formula  space group  system  method  remark  result
ZnGaInO4  P2/m, No. 10  (V_Ga–V_O) defect complex, with an ordered cation distribution, O site with local environment 2 Ga + 2 Zn, mean neighbour distance 1.99 Å, net spin moment 1 μB when the charge is +2 and 2 μB when it is +1, in a metastable geometry when it is +2  HSE06 + one-dimensional multiphonon theory  may be a broken-symmetry spin state; one charge is never the lowest (negative U); the carrier's state changes on the way, so the curve is extrapolated; from an extrapolated curve; other routes probably dominate; such values missed their lab check badly, and real capture can be far faster  electron-capture cross section of the +2 charge state at 300 K, direct multiphonon process 2.1e-22 cm²; electron-capture cross section of the +2 charge state at 150 K, direct multiphonon process 5.1e-24 cm²; electron-capture cross section of the +2 charge state at 450 K, direct multiphonon process 6.7e-21 cm²; direct multiphonon electron capture coefficient at 300 K for the defect in charge state +2 5e-15 cm³/s; thermal activation energy of σn near 300 K, electron capture at q = +2 0.20 eV
monoclinic HfO2  -  (Al_Hf–V_O) defect complex, O site type: 3 × Hf at mean 2.08 Å, spin polarization 1 μB at q = 0 and 0 μB at q = -1, metastable minimum used for q = -1  DD-r2SCAN + one-dimensional multiphonon theory with HSE06 coupling  such values missed their lab check badly, and real capture can be far faster  electron-capture cross section of the 0 charge state at 300 K, direct multiphonon process 3.6e-15 cm²